compound, system, functional, remark, mean 2D Young's modulus [N/m]
Re2S3Se, nanosheet, PET-MAD-S 1.6 (machine-learned potential), -, 142.2
Ge2SSe, nanosheet, PET-OMat-S (machine-learned potential), doubtful: it relaxed to a cell whose proportions differ from the given one's by over 8%, 21.42
SnS, sheet, DFT-LDA, -, 33.10
TiS3, nanosheet, GGA-PBE, -, 86.33
MoSeTe, sheet, vdW-DF, -, 81.23
AgSbBr4, nanosheet, AM05, -, 12.43
HfSn2Se6, sheet, GGA-PBEsol, -, 50.27
Bi2Se3, nanosheet, CHGNet 0.3.0 (machine-learned potential), -, 2.22